Calculated properties

Compound	Space group	Case	Functional	Remark	Result
K2Na2ThO4 (potassium sodium thorium oxide)	C2/m	-	HSE06	-	calculated largest energy gap near the Fermi level 3.322 eV; calculated ε(lowest unoccupied) − ε(highest occupied) 3.322 eV
Bi3Ag4Li2Rb6Sb	Cm	-	HSE06	-	volume per atom 37.0 Å³ per atom
ordered Hg0.375Zn0.625S	Pm	neutral mercury-site vacancy (site 3 of 3), relative to the pure elements, supercell of 32 atoms	BEEF-vdW	doubtful: it includes the strain energy of another functional's geometry	formation energy 1.76 eV
Ba2IrRh3Ga10	Cm	-	r2SCAN	-	volume per atom 20.0 Å³ per atom
Sn3Pb4S5Se2	Cm	-	r2SCAN	-	calculated ε(lowest unoccupied) − ε(highest occupied) 0.132 eV
La-Fe-Al compound LaFe5Al7	C2	-	PBEsol+DMFT	-	long-time d-shell moment in the paramagnet (maximum over sites) 1.583 μ_B; highest instantaneous on-site magnetic moment of the d electrons 2.216 μ_B
Hf3Ta2Ge3 (hafnium tantalum germanide)	P63/mcm	-	vdW-DF3-opt2	-	electronic density of states near the Fermi level (within about 0.4 eV) 0.566 states/eV per atom
AgInBi	Immm	(001) surface, 17.6 Å film	r²SCAN+SOC	doubtful	electronic density of states near the Fermi level (within about 0.2 eV) 0.433 states/eV per atom
Mo-Cr compound Mo3Cr	P4/mmm	-	PBEsol	-	volume per atom 14.4 Å³ per atom
GaGeSb	R-3m	(10-11) surface, 14.5 Å film	r2SCAN	-	average distance from each atom to its closest neighbor 2.531 Å; slab thickness between the outermost nuclei 13.44 Å; shortest interatomic distance 2.450 Å
In3CuAu2Y2Ca (110)	Amm2	7.1 Å thick film	LDA	-	vacuum work function 3.11 eV
MgLaZnIn	F-43m	Hg substituting for Zn, 1 in 8	r2SCAN	doubtful: the k-mesh, or the interpolation on it, may be too coarse	average nearest-neighbor distance at the 8-coordinate dopant site 3.216 Å; change in average atomic volume 1.009 %
GeS2 (100)	Fdd2	6.4 Å thick film	BEEF-vdW	-	CBM depth below vacuum 4.43 eV
BaCaCuO3 (barium calcium copper oxide)	P-1	potassium incorporated on the barium sublattice, 1/6 substitution	rev-vdW-DF2	-	electronic density of states near the Fermi level (within about 0.4 eV) 0.104 states/eV per atom
Sc-Rh-Zn compound ScRhZn4	F-43m	niobium incorporated on the scandium sublattice, 1/4 substitution	optB88-vdW	-	total spin moment per cell 1.998 μ_B; maximum local spin moment 0.965 μ_B
Sn3S4Se2	C2/m	nanosheet, thickness 1 layer	r²SCAN+D3(BJ)	-	IP 6.51 eV
Ga4In2PAs5	Cm	lead incorporated on the indium sublattice (next to 2 As and 2 P), 1/6 substitution	mBEEF	doubtful: it includes the strain energy of another functional's geometry	substitutional energy 1.52 eV
Cs2PdSe2 (cesium palladium selenide)	Pbam	-	HSE06	-	G_H 10.29 GPa; aggregate Young's modulus Y (VRH) 27.30 GPa; ν_VRH 0.326; polycrystalline longitudinal sound velocity 2.736 km/s; transverse sound velocity v_t of the polycrystalline aggregate 1.390 km/s; elastic Debye temperature θ_D 144.5 K
Ru-Pt compound RuPt	P4/nmm	zinc incorporated on the platinum sublattice, 1/16 substitution	r²SCAN+rVV10	-	substitutional energy -0.40 eV
hcp Al	P63/mmc	substitutional gold dopant, 1/36 substitution	r2SCAN	-	substitutional energy -0.34 eV
ZnCu2SiS3Te (010)	Cm	11.3 Å thick film	HSE06	-	average distance from each atom to its closest neighbor 2.235 Å; slab thickness between the outermost nuclei 11.25 Å; shortest interatomic distance 2.063 Å
CoAg2Cu	R3m	(11-20) surface, 8.1 Å film	PBEsol	-	magnetic moment 0.43 μ_B/atom
AgCuHPS4	P1	-	OFR2	-	mixing enthalpy with respect to P1 Ag2HPS4 and P1 Cu2HPS4 1.369 meV atom⁻¹
Au-Cu-Sn-Bi compound Au2Cu2SnBi	I4mm	-	PBEsol	-	volume per atom 18.7 Å³ per atom
PbCd3SeS3	Cm	-	HSE06	-	elastic Debye temperature θ_D 162.6 K
Ba2OsH6 (barium osmium hydride)	Fm-3m	(111)-oriented surface, 18.4 Å thick film	r2SCAN	-	surface formation energy 0.44 J/m^2
Hf3Zr2S6Se4	P3m1	-	rVV10	-	calculated ε(lowest unoccupied) − ε(highest occupied) 0.183 eV
NbPdSi (niobium palladium silicide)	P-62m	-	LDA	-	electronic density of states near the Fermi level (within about 0.2 eV) 0.847 states/eV per atom
Mg-Ni-Ag compound Mg2NiAg	P4/mmm	neutral nickel-site vacancy, relative to the pure elements, supercell of 32 atoms	HSE06	doubtful: it includes the strain energy of another functional's geometry	formation energy 0.49 eV
chalcopyrite InAgSe2	-	platinum incorporated on the indium sublattice, 1/8 substitution	r2SCAN	-	lattice constant a 6.156 Å; c lattice constant 11.62 Å; average nearest-neighbor distance at the 4-coordinate dopant site 2.449 Å; change in average atomic volume -1.948 %
Pd6ZnSi	I4/mmm	(100) surface, 10.1 Å film	HSE06	doubtful	electronic density of states near the Fermi level (within about 0.2 eV) 0.384 states/eV per atom
Hf4ZrS4Se6	Cm	sheet, 2 layers	HSE06+D3(BJ)	-	CBM depth below vacuum 4.96 eV